Simulation summary

CoPt8 in I4/mmm, tetragonal by r2SCAN meta-GGA => rms vibrational amplitude of cobalt along a single axis at T = 0 K 0.042 angstrom, rms vibrational amplitude of platinum along a single axis at T = 0 K 0.028 angstrom